reaction Ir(EtCp)(cod)* → Ir(cod)* + (EtCp)* on Ir(111) precovered with 3.7 CO per nm², 1.61 nm² cell, cod: 1,5-cyclooctadiene / harmonic transition-state theory on RPBE//rev-vdW-DF2 (remark: the barrier may be too high, as the path starts above the reactants' lowest state; any barrier to entering the layer is left out; DFT didn't follow the whole path; may be too fast, as any rise to the separated fragments isn't counted) / log10 of the reactive sticking probability at 300 °C, assuming no blocking by the layer -26.4